First-principles data

When interstitial C in Li4C3 in C2/m is calculated with the study of a defect in DD-RSH-CAM (with r²SCAN's lattice and size correction), the defect's donor level by DD-RSH-CAM, below the conduction-band bottom is 1.23 eV, the defect's acceptor level by DD-RSH-CAM, above the valence-band top is 1.69 eV and the defect's deepest level by DD-RSH-CAM, from the nearer band edge is 0.90 eV.

We ran hybrid DFT (HSE06) on Na3GdI6 in P2_1/c, No. 14 and found that its theoretical least direct gap is 3.96 eV.

We ran DFT (r2SCAN) on LuPdAl in P-62m, No. 189 and found that its density is 9.00 g/cm³, its energy above competing phases is 17 meV/atom, its cohesive energy is 4.90 eV/atom and its states at Fermi level is 0.57 per eV per atom.

When the (30-31) surface of CaAl5 in P6/mmm is calculated with r²SCAN+rVV10, the surface energy is 1.03 J/m2.

We ran r²SCAN+rVV10 on Ag24IrP7Te32 in P1, No. 1 and found that its density is 6.38 g/cm³, its energy above competing phases is 132 meV/atom and its cohesive energy is 2.91 eV/atom.

When lithium metaarsenate (LiAsO3) in C2/c, No. 15 is calculated with hybrid DFT (HSE06), the theoretical least direct gap is 5.43 eV.

When the (041) surface of Mn2Pt5Ge in Pbam, No. 55 is calculated with DFT (r2SCAN), the work function is 4.98 eV.

We ran a fit to the RPA's screening (on r²SCAN's bands) on K2CdTe2 in Ibam and found that its inverse range of the screening is 1.10 Å⁻¹.

When V2Al5Ge5 in Cmcm, No. 63 is calculated with RPBE, the adsorption energy of N by RPBE is -0.56 eV.

We ran r²SCAN+rVV10 on LaP7 in P2_1/c, No. 14 and found that its shear modulus is 43 GPa and its Young's modulus is 105 GPa.

We ran the study of a defect (r²SCAN, against HSE06's band edges, with one trapped carrier's self-interaction removed) on a lithium interstitial defect in corundum-type Mg4Nb2O9 and found that its defect's formation energy in mid-gap, under the growth that favours it is -0.41 eV and its interstitial's formation energy in mid-gap, from its element is -2.06 eV.

When the (110) surface of YGaN2 in Pmc21 (atoms: as cut) is calculated with DFT (r2SCAN), the semilocal ionisation energy is 4.27 eV and the semilocal electron affinity is 2.69 eV.

When MgZn2N2 in P-3m1, No. 164 is calculated with HSE06+D3, the volume is 10.5 Å³/atom.

We ran DFT (r2SCAN) on Sc6Co5 in I4/mmm, No. 139 and found that its volume is 16.5 Å³/atom.

When a gallium interstitial defect in bismuth orthotantalate (BiTaO4) in Pnna, No. 52 is calculated with the study of a defect (r²SCAN, against HSE06's band edges), the defect's formation energy in mid-gap, under the growth that favours it is 0.53 eV and the interstitial's formation energy in mid-gap, from its element is -1.04 eV.

When ZrVMo in Imma, No. 74 is calculated with DFT (r2SCAN) (remark: 64% if the elements aren't told apart), the share of the equilibrium shape on its main form of face is 28.9 %.

We ran DFT (r2SCAN) on Heusler Pd2ZrIn and found that its energy of the cheapest swap of two unlike atoms is 1.59 eV.

When the (001) surface of CdZn7O8 in Cm, No. 8 is calculated with DFT (r2SCAN), the surface energy is 1.03 J/m2.

We ran DFT (r2SCAN) on Ti4VSiSb2 in I4/mcm, No. 140 and found that its shear modulus is 74 GPa and its Young's modulus is 186 GPa.

We ran DFT (r2SCAN) on BeCr2O4 in Pnma and found that its density is 4.65 g/cm³, its energy above competing phases is -9 meV/atom and its cohesive energy is 5.75 eV/atom. In the lab, BeCr2O4 (Pnma) shows a density of 4420 kg/m³.

We ran r²SCAN+rVV10 on YPtAs in P6_3/mmc, No. 194 and found that its formation energy is -1.38 eV/atom.

When CuZn3InS5 in P1 is calculated with an optimally tuned hybrid with spin-orbit coupling, the theoretical band gap is 2.56 eV.

We ran the study of a defect (r²SCAN, against HSE06's band edges) on a cobalt substitutional on copper in wurtz-stannite Cu2HgSiS4 and found that its defect's formation energy in mid-gap, under the growth that favours it is 0.51 eV.

When Pb2MgO3 in Pnma, No. 62 is calculated with DD-r²SCANH with spin-orbit coupling, the excess of the least direct gap over the band gap by DD-r2SCANH is 0.43 eV.